| crystal | space group | system | theory | result |
|---|---|---|---|---|
| IrPd2NiGe2 | P-4m2 | -1.6% uniaxial strain along [001] | PET-MAD-S 1.6 (machine-learned potential) | strain energy 2.797 meV/atom; σ (uniaxial, tension positive) -4.014 GPa |
| Zn5S3SeTe | Imm2, #44 | (001) plane strained biaxially by -0.5% | WC | strain energy 0.253 meV/atom; mean in-plane normal stress in the tension-positive convention -0.384 GPa |
| BiSbNb2Cl16 | C2 | +3% uniaxial strain along [010] | PBE+D3(BJ) | strain energy 0.601 meV/atom; σ (uniaxial, tension positive) 0.284 GPa |
| CuV2S4 | Fd-3m, #227 | ε_biax = -3% in the (110) plane, all other strains zero | MACE-MPA-0 (machine-learned potential) | strain energy 20.94 meV/atom; mean in-plane normal stress in the tension-positive convention -7.035 GPa |
| KLaTi2O6 | Amm2, #38 | shear strain of +2.25% between the [100] and [001] directions | MACE-MPA-0 (machine-learned potential) | strain energy 1.780 meV/atom; shear stress 2.075 GPa |
| YSc2InN4 | Pmm2, #25 | (001) plane strained biaxially by -2% | PET-OMAD-S (machine-learned potential) | strain energy 12.27 meV/atom; mean in-plane normal stress in the tension-positive convention -8.215 GPa |
| SnSi5C6 | P3m1, #156 | (0001) plane strained biaxially by -0.8% | PBEsol | strain energy 2.392 meV/atom; mean in-plane normal stress in the tension-positive convention -4.267 GPa |
| PtPdSi2 | Pmn21 | -1.2% uniaxial strain along [100] | SevenNet-0 (machine-learned potential) | strain energy 0.242 meV/atom; σ (uniaxial, tension positive) -0.427 GPa |